* ordered Rb$_{0.5}$Na$_{2.5}$As (P3m1, trigonal): DFT (r2SCAN) (remark: doubtful: the gap is so narrow that the bands may be inverted) reciprocal of the direction-averaged inverse hole effective mass 0.871 m0
* V$_2$CoMg intermetallic (F$\bar{4}$3m, cubic): BEEF-vdW C12 91.24 GPa, C44 48.34 GPa, maximum site-projected spin moment 1.991 Bohr magnetons, ν$_{VRH}$ 0.325, aggregate compressional wave velocity V$_P$ 5.946 km s⁻¹, polycrystalline shear wave velocity 3.030 km s⁻¹